crystal & space group & system & functional & result \\
\hline
SnPb2Ge2Si & Cm, monoclinic & - & GGA-PBEsol & density of states within about 0.4 eV of the Fermi level 0.187 states/eV per atom; energy of mixing from SnGe4Si and SnPb4Si in the Cm structure 52.82 meV/atom \\
NbAlC & P4/nmm, tetragonal & neutral V_Al, 48-atom cell & HSE & density of states within about 0.4 eV of the Fermi level 0.364 states/eV per atom \\
Pt2CuAl3 & P-4m2, tetragonal & Pb_Pt, 1 in 8 & vdW-DF2 & density of states within about 0.4 eV of the Fermi level 0.423 states/eV per atom \\
Sc3Ru3Ge2Si & P-62m, hexagonal & neutral V_Ru, 27-atom cell & r²SCAN & density of states within about 0.4 eV of the Fermi level 0.362 states/eV per atom \\
Y8Te & P-62m, hexagonal & - & r²SCAN & density of states within about 0.4 eV of the Fermi level 1.128 states/eV per atom \\
Sc2IrO6 & P42/mnm & - & MS-PBEl & density of states within about 0.4 eV of the Fermi level 0.600 states/eV per atom \\
MnPt4Pd3 & C2/m, monoclinic & Cu_Pd (next to 4 Mn and 8 Pt), 1 in 12 & GGA-PBEsol & density of states within about 0.4 eV of the Fermi level 1.163 states/eV per atom; spin polarisation near the Fermi level 19.65 %; net spin moment of the cell 16.11 μB; largest spin moment on one atom 3.611 μB \\
Y2PdSe & R-3m, rhombohedral & - & r²SCAN & density of states within about 0.4 eV of the Fermi level 0.638 states/eV per atom \\